orthorhombic ordered LaAl1.5Ga0.5 in Pmm2, no. 25 by HISS (remark: doubtful) → density of states within about 0.2 eV of the Fermi level 0.454 states/eV per atom
orthorhombic Ge7C in Amm2, no. 38, -1.6% biaxial strain in the (001) plane by GFN1-xTB (tight binding) → density of states within about 0.2 eV of the Fermi level 0.145 states/eV per atom, energy relative to the unstrained cell 4.049 meV/atom, mean in-plane stress, positive in tension -1.946 GPa
orthorhombic Ta2NbHfN4 in Pmm2, no. 25 by DFT (PBEsol) → density of states within about 0.2 eV of the Fermi level 0.403 states/eV per atom, shear modulus (Hill average) 214.4 GPa, Young's modulus (Hill average) 526.8 GPa, Poisson's ratio (Hill average) 0.229, longitudinal speed of sound in a polycrystal 6.806 km/s, transverse speed of sound in a polycrystal 4.037 km/s
tetragonal Cu4P in I4/m, no. 87, on the lattice of Cu4As by r2SCAN meta-GGA → density of states within about 0.2 eV of the Fermi level 0.309 states/eV per atom